Calculated properties

HSE06 on r²SCAN geometries predicts that an O atom (bonded to 2 In, 1 Ga and 1 Zn; 2.43 Å from the defect) at an O vacancy holding one H (charge -1; as H on metal; the missing O was bonded to 2 In and 2 Ga; nearest metals In at 2.0 Å, In at 2.3 Å, Ga at 2.3 Å, Ga at 2.3 Å and In at 2.9 Å) in amorphous InGaZnO_x (In/Ga/Zn molar ratio 3/2/1) (remark: such values missed their lab check; a learned potential made the glass; it may ionize in a larger cell; metals trap two of the electrons, and in HSE06 such forms are almost never as stable as charge +1) has a nuclear quadrupole coupling constant C_Q of ¹⁷O of -3.15 MHz. r²SCAN+rVV10 predicts that GeCl4 adsorbed on bare Mo(110) (coverage 0.89 per nm², reacted: split into Ge (on Mo) and 4 × Cl (on Mo), 4 Ge-Cl bonds opened) has a Bader net charge of the original adsorbate of -2.85 e and an adsorption-induced work function change of -0.09 eV. r2SCAN meta-GGA predicts that Ba-doped polar orthorhombic ZrO2 (Pca2₁) with Ba on 3.12% of cation sites and charge-compensating vacancies on 1.56% of O sites ((001) epitaxial film, biaxial strain of +1%, alloy modelled by one Zr31BaO63 SQS, spatially uniform switching by oxygen transit through the metal planes, via Pbcm) (remark: not checked against measurements) has a polarization switching barrier of 145.2 meV per formula unit, an energy of the switched state relative to the initial state, with the dopant sites unchanged of 0.0 meV per formula unit and a spontaneous polarization Ps (half the switched charge along c) of 66.9 μC/cm2. scalar-relativistic CCSD(T) gives an isolated pair of neutral Li and Mg atoms (lowest electronic state found, spin-unrestricted) (remark: unlike r2SCAN's) a N↑ − N↓ at 0.1 Å separation of 1, a N↑ − N↓ at 0.125 Å separation of 1 and a N↑ − N↓ at 0.15 Å separation of 1. r²SCAN+rVV10 gives wurtzite ZnO with Mg on 66.7% of the cation sites ((0001) film at -1% biaxial strain, one quasi-random Mg32Zn16O48 cell) (remark: not checked against measurements) a unit-cell parameter a of 3.225 Å and a c-axis lattice parameter of 5.163 Å. HSE06 on r²SCAN geometries predicts that an O atom (bonded to 2 In, 1 Ga and 1 Zn at 1.86 to 2.34 Å) in InGaZnO4 (amorphous) (pristine structure from quench run 1) (remark: such values missed their lab check; a learned potential made the glass) has a nuclear quadrupole coupling constant C_Q of ¹⁷O of -3.25 MHz. scalar-relativistic LDA predicts that a free pair of neutral calcium and selenium atoms (lowest-energy electronic solution found, head-on encounter, energy as ECM) (remark: not checked against measurements) has an apsis of the collision at 1000 eV of 0.534 Å and an apsis of the collision at 3000 eV of 0.3659 Å. scalar-relativistic r²SCAN predicts that a free pair of neutral sulfur and zirconium atoms (lowest electronic state found, positive when Zr carries the partial positive charge) has a μ(R = 1.8 Å) of 3.09 D and a μ(R = 2 Å) of 4.23 D. r²SCAN+rVV10 predicts that a polar o-phase (Pca21) HfO2 (111) layer between two grounded Si-terminated NiSi2 (111) contacts (6 cation planes thick, fluorite-type NiSi2 strained to fit the film, abrupt single-domain model, polarization counted from cubic fluorite, at the interface that the polarization points away from) (remark: not checked against measurements; the electrode is strained by up to 6.5%; the film reconstructed here) has an interfacial separation (outermost film cations to first electrode plane) of 2.60 Å, a buckling Δz of the first electrode plane of 0.27 Å, a net Bader charge on the half of the electrode adjacent to the interface of 3.06 e/nm², a mean QTAIM charge of the outermost O atoms in the film of -1.39 e and a maximum height of the film's O atoms above its outermost cation plane of 1.19 Å. r²SCAN+rVV10 gives the tetragonal (P42/nmc) phase of Hf0.25Zr0.75O2 doped with Gd on 12.5% of cation sites, with 3.12% of the O sites vacant for charge compensation (fully relaxed, single Zr21Hf7Gd4O62 SQS) (remark: the tetragonal cell is distorted, and is tetragonal only on average) an O effective coordination number of 3.4 and a mean bond length of oxygen atoms of 2.167 Å. ωB97X-D3(BJ) predicts that gaseous IrF(CO)3⁻ (doublet, anion of: tricarbonylfluoroiridium) has a widest angle at iridium between Ir–C and Ir–F bonds of 180 °. HSE06//r²SCAN+rVV10 gives hydroxylated β-Ga2O3(010) (initially 5.8 terminal and 5.8 bridging OH/nm²) with 8.7 OH/nm² replaced by Cl (cell area 1.37 nm²) (remark: a rebuilt layer, which a real surface needn't reach) an Ev of the slab's upper half relative to E_vac of -8.86 eV and an E_CBM − E_vac for the slab's top half of -4.71 eV. DFT (PBEsol) gives a freestanding NW (wire axis ∥ [111], D = 1.06 nm) of cobalt aluminide [Pm-3m] (38 atoms/cell, cell formula Al19Co19, 300 K, I ∥ wire axis) (remark: not checked against measurements) a ballistic conductance G with a rigid -0.2 eV shift of the Fermi level of 7.56 G₀, a ballistic conductance G with a rigid -0.1 eV shift of the Fermi level of 7.71 G₀, a ballistic conductance G with a rigid +0.1 eV shift of the Fermi level of 6.03 G₀ and a ballistic conductance G with a rigid +0.2 eV shift of the Fermi level of 6.09 G₀. r²SCAN-D4/SMD//B3LYP-D4 predicts that the transformation of CH3C(O)OOH plus SiH(OH)(SiH3)2 into CH3COOH plus SiH(OH)(SiH3)(OSiH3) under aqueous conditions (1 M undissociated species in pure water, implicit solvent only) (remark: checked against only a few measurements) has a ΔrG(25 °C) of -508.2 kJ/mol. DFT (PBEsol) gives La1 Ni1 Sb1 [P6_3/mmc] (r2SCAN-relaxed structure) a specific Sharvin conductance, (0001) plane of 0.114 ×10¹⁵ S/m², a specific Sharvin conductance, (10-10) plane of 0.231 ×10¹⁵ S/m², a specific Sharvin conductance, (11-20) plane of 0.227 ×10¹⁵ S/m² and a specific Sharvin conductance, (10-11) plane of 0.221 ×10¹⁵ S/m². r²SCAN+rVV10 gives a 3-atom manganese nucleus on the clean TiN(100) surface (prior to any reaction with the substrate) (remark: this method missed its lab check; its magnetic state differs between methods) an energy of the heaped or upright form less the flat-lying form of 0.36 eV. r²SCAN+rVV10 predicts that a free-standing (001)-oriented anatase TiO2 film (I41/amd, 6 cation layers thick) (2×2 supercell, 1 NH3 adsorbed on each surface per 57 Å² cell) (remark: not checked against measurements) has an average cation Bader charge in cation layer 1 from the surface (averaged over both surfaces) of 2.26 e, an average cation Bader charge in cation layer 2 from the surface (averaged over both surfaces) of 2.36 e and an average cation Bader charge in cation layer 3 from the surface (averaged over both surfaces) of 2.36 e. DFT-LDA gives a perovskite SrTiO3 supercell of 8 formula units with 1 Ti replaced by Ca and 1 O removed (stress-free P1 cell, most stable ordering found, pseudocubic frame with a ≤ b ≤ c) (remark: the same calculation in PBEsol on the r2SCAN+rVV10 structure missed its lab check) a high-frequency dielectric constant along a of 5.49, a b-axis optical permittivity of 5.56 and a high-frequency dielectric constant along c of 5.54. RPBE//r²SCAN+rVV10 predicts that the removal of one surface atom as Ru(g) on N-covered Ru(0001) at a coverage of 1.3 N atoms/nm², starting from the clean surface (cell area 0.76 nm²) (remark: not checked against measurements; an upper bound) has a lowest removal energy found among the sites, with any ligands supplied by the surface of 7.78 eV. binary-encounter-Bethe (BEB) theory on Hartree-Fock orbitals with an ωB97M-V threshold predicts that gaseous InCl3(NHMe2) (name: trichloro(dimethylamine)indium) (remark: not checked against measurements) has a total electron ionization (EI) cross-section maximum of 20.3 Å² and a peak position of the electron-impact ionization cross section of 75 eV. transition-state theory on r²SCAN+rVV10 predicts that the ligand transfer Cl* + Zn(C2H5)2 → C2H5* + ZnCl(C2H5), which hands C2H5 to a top Co atom (originally bonded to 5 Cl) on CoCl2(10-14) facet (cell area 1.49 nm²) (remark: this method missed its lab check on barriers; a lower path may exist; a spin crossing wasn't calculated; the products lie above the transition state) has a log10 of the rate constant (s⁻¹) from the adsorbed state at 150 °C of 3.2, a log10 of the rate constant (s⁻¹) from the adsorbed state at 250 °C of 5.1 and a log10 of the rate constant (s⁻¹) from the adsorbed state at 350 °C of 6.3. r²SCAN-D4//ωB97X-D3(BJ) gives the Al(O2CH)2 + rearranged O2CH⁺ + 2e⁻ channel in the electron ionization of gas-phase Al(O2CH)3 (remark: not checked against measurements) a thermochemical reaction threshold ΔE(0 K) of 13.45 eV. scalar-relativistic ωB97M-V gives a free pair of neutral argon and cadmium atoms (lowest state found, classical two-body scattering using the repulsive portion of V(R), COM collision energy) (remark: not checked against measurements; the basis may hold a barely bound electron too tightly) a momentum-transfer cross section at 3000 eV of 0.657 Å². optB88-vdW//rev-vdW-DF2 predicts that SiClI3 adsorbed on Ru/Si-terminated CsCl-type RuSi(110) (remark: the same calculation in rev-vdW-DF2 missed its lab check on binding energies; some starts fell apart, so it may be short-lived) has a harmonic Gibbs free energy of adsorption at 10 Pa and 200 °C of 0.11 eV, a harmonic Gibbs free energy of adsorption at 10 Pa and 300 °C of 0.37 eV and a harmonic Gibbs free energy of adsorption at 10 Pa and 400 °C of 0.63 eV.